Calculated properties

[HSE] La6CuAuGa4 [I4/mmm, tetragonal]: average volume per atom = 26.7 Å3/atom
[r²SCAN] Co5Al4Si [P4/mmm, tetragonal]: magnetization M = 0.17 μB per atom
[r²SCAN] SnPb5Si4Ge2 [Cm]: average distance from Sn to its 4 nearest neighbors = 2.798 Å, average distance from Pb to its 4 nearest neighbors = 2.778 Å
[GGA-PBEsol] MgZn2S2Te [P3m1, trigonal] (remark: without LO-TO splitting): highest phonon wavenumber at q = 0 (without LO–TO splitting) = 339 1/cm
[r²SCAN] MgCd2HgSe4 [I-42m, tetragonal], +2.4% (001) biaxial strain, out-of-plane dimension fixed: strain energy per atom = 10.30 meV/atom, half-trace of the in-plane stress tensor (compression negative) = 2.302 GPa
[WC] MgBe2ZnS4 [P-42m, tetragonal]: theoretical energy gap = 3.10 eV
[SevenNet-0 (machine-learned potential)] TiHfNbIr [F-43m]: ΔHf = -0.42 eV per atom
[HISS+SOC] Pt2Cu2AsPS4 [Cm, monoclinic], at 4 GPa: average volume per atom = 16.3 Å3/atom
[GGA-PBEsol] Ni4Se3O [I-42m, tetragonal] (remark: doubtful: it relaxed to a cell whose proportions differ from the given one's by over 8%): DOS near EF (about ±0.4 eV) = 0.876 states/eV per atom, highest Γ-point phonon frequency of the simulation cell = 493.0 1/cm, ΔH_mix relative to NiO (P42/mmc) and NiSe (P42/mmc) = 101.6 meV/atom
[GGA-PBEsol] GaAl2N3 [P4/nmm], at 20 GPa: average volume per atom = 8.1 Å3/atom
[LDA] C3S2 [Cmce], at 0.5 GPa (remark: doubtful: it relaxed to a cell whose proportions differ from the given one's by over 8%): theoretical energy gap = 1.00 eV
[GGA-PBEsol] LaNiAl3 [I-4m2, tetragonal]: average volume per atom = 19.0 Å3/atom